Q: What does GAM give for a (0 0 1)-oriented surface of Hf-Ti-In compound Hf$_{3}$TiIn in No. 63 (film thickness 4.4 Å)?
A: The mean density of states in a window of roughly ±0.2 eV centred on E$_{F}$ is 1.186 states/eV per atom.

Q: What does DD-r2SCANH give for Pd on the Ca site ($\mathrm{Pd_{Ca}}$) in dicalcium aluminate in No. 46 (1 in every 8 substituted)?
A: The computed largest energy gap near the Fermi level is 4.812 eV, the computed ε(lowest unoccupied) − ε(highest occupied) is 4.812 eV, the net spin magnetic moment per cell is 2 Bohr magnetons and the largest local magnetic moment (spin contribution) is 1.454 Bohr magnetons.

Task: estimate the PBEsol result for a (1 0 0)-oriented surface of W-Co-Pt compound WCo$_{2}$Pt in No. 119 (film thickness 3.7 Å).
Answer: E$_{surf}$ 3.03 J/m2

Task: estimate the HSE12s result for the Nb-Mo-W-Al compound Nb$_{2}$Mo$_{2}$WAl in No. 8.
Answer: mean density of states in a window of roughly ±0.4 eV centred on E$_{F}$ 0.607 states/eV per atom and enthalpy of mixing ΔH$_{mix}$ from the C2/m end members Mo$_{4}$WAl and Nb$_{4}$WAl -6.090 meV per atom

Task: estimate the vdW-DF-cx result for the (110) surface of inverse Heusler Mn2CoGe in F-43m (4.0 Å film) (remark: doubtful: the run may have ended in a false, metastable or unconverged electronic or spin state).
Answer: net magnetization 1.99 Bohr magnetons per atom

Q: What does BEEF-vdW give for Sb substituting for Pb (site 1 of 2) in Pb3SnSe4 in Pmn21 (1 in 12)?
A: The computed ε(lowest unoccupied) − ε(highest occupied) is 0.000 eV.

Task: estimate the r²SCAN result for a (1 1 0)-oriented surface of Hf-Pd-Cu compound Hf$_{2}$PdCu in No. 123 (film thickness 4.6 Å).
Answer: E$_{vac}$ − E$_{F}$ 4.00 eV

Task: estimate the PBEsol result for the (101) surface of Ti5Ga3 in I4/mcm (8.9 Å film).
Answer: mean density of states in a window of roughly ±0.2 eV centred on E$_{F}$ 1.198 states/eV per atom, spin polarization around the Fermi energy -7.04 % and largest local magnetic moment (spin contribution) 0.703 Bohr magnetons

Task: estimate the r²SCAN result for zirconium antimonide (Zr$_{3}$Sb$_{4}$) in No. 139.
Answer: mean density of states in a window of roughly ±0.4 eV centred on E$_{F}$ 0.473 states/eV per atom

Q: What does r2SCAN+D3(BJ) give for a neutral In vacancy ($\mathrm{V_{In}}$) (site 5 of 7) in In$_{7}$GaSe$_{7}$S in No. 6 (32-atom supercell)?
A: The mean outward relaxation of the nearest neighbours around the defect is -0.515 angstrom and the largest atomic shift in the host crystal is 1.173 angstrom.

Q: What does r2SCAN+rVV10 give for Pb on the Ru site ($\mathrm{Pb_{Ru}}$) in ruthenium thallium fluoride (RuTlF$_{6}$) in No. 148 (1 in every 4 substituted)?
A: The net spin magnetic moment per cell is 8 Bohr magnetons and the largest local magnetic moment (spin contribution) is 1.763 Bohr magnetons.

Q: What does r²SCAN give for a (1 0 0)-oriented surface of Cs$_{2}$Rb$_{2}$OAt$_{2}$ in No. 139 (film thickness 5.7 Å)?
A: The conduction band minimum below the vacuum level is 1.35 eV.

Task: estimate the mBEEF result for a (10$\bar{1}$1)-oriented surface of lithium barium arsenide (Li$_{4}$BaAs$_{2}$) in No. 166 (film thickness 11.4 Å) (remark: doubtful: it includes the strain energy of another functional's geometry).
Answer: E$_{surf}$ 0.48 J/m2

Task: estimate the r²SCAN result for S substituting for O (site 1 of 3) in ZnSiO3 in Ibam (1 in 24).
Answer: substitution energy E$_{sub}$ 2.76 eV

Q: What does TM give for a (0 0 1)-oriented surface of Mg-Zr-Zn compound Mg$_{2}$Zr$_{2}$Zn in No. 139 (film thickness 10.3 Å) (remark: doubtful: it includes the strain energy of another functional's geometry)?
A: The E$_{surf}$ is 0.88 J/m2.

Task: estimate the PET-OMAD-S (machine-learned potential) result for the Y-Pd-Cu compound Y$_{6}$PdCu$_{5}$ in No. 65.
Answer: formation enthalpy -0.34 eV per atom

Task: estimate the PET-MAD-S 1.6 (machine-learned potential) result for the La-Au-Al compound LaAuAl in No. 44.
Answer: arithmetic mean of the Voigt and Reuss shear moduli 28.97 GPa, isotropic Young's modulus in the Voigt–Reuss–Hill (VRH) scheme 75.44 GPa, ν$_{VRH}$ 0.302, polycrystalline longitudinal sound velocity 3.494 km s⁻¹, shear sound speed (polycrystalline) 1.861 km s⁻¹ and θ$_{D}$^el 214.6 K

Task: estimate the r²SCAN result for a (0001)-oriented surface of CrSi2-type niobium digermanide (film thickness 6.8 Å).
Answer: mean density of states in a window of roughly ±0.2 eV centred on E$_{F}$ 0.899 states/eV per atom

Q: What does PBEsol+DMFT give for rhodium platinum germanide (RhPt$_{2}$Ge$_{4}$) in No. 12?
A: The largest lasting magnetic moment of any d shell in the paramagnetic regime is 0.033 Bohr magnetons, the instantaneous d-shell moment (maximum over sites) is 1.150 Bohr magnetons and the mass enhancement m*/m is 1.023.

Task: estimate the PET-OMat-S (machine-learned potential) result for a neutral Al vacancy (site 4 of 4) in Ca3LaAl8 in R3m (48-atom cell, from the pure elements).
Answer: ΔE$_{f}$ 1.35 eV

Task: estimate the HSE06 result for Cs2PSe5 in P-1.
Answer: computed largest energy gap near the Fermi level 2.432 eV and computed ε(lowest unoccupied) − ε(highest occupied) 2.432 eV

Q: What does LDA give for a (010)-oriented film of nickel silver selenide (NiAgSe$_{3}$) (thickness ≈ 12 Å, indices referred to the ordered cell, Te substituted for the outermost Se)?
A: The mean density of states in a window of roughly ±0.2 eV centred on E$_{F}$ is 0.657 states/eV per atom.

Q: What does r²SCAN give for the (111) surface of Rb2MnI6 in Fm-3m (12.8 Å film)?
A: The net magnetization is 0.33 Bohr magnetons per atom.

Task: estimate the HSE06 result for a neutral As interstitial in Ta3As in P1 (32-atom cell, As-rich) (remark: doubtful: it includes the strain energy of another functional's geometry).
Answer: ΔE$_{f}$ 3.66 eV